First-principles data

| Formula | System | Functional | Remark | Impurity segregation energy from substitutional solution in bulk ruthenium, energetically most favourable site (negative if bound) [eV] |
|---|---|---|---|---|
| Ag solute atom at the [0001]-tilt Σ7 (213̄0) symmetric GB in hexagonal close-packed Ru | solute concentration at the boundary of 1 atom/0.61 nm² | r2SCAN | this method missed its lab check | -1.53 |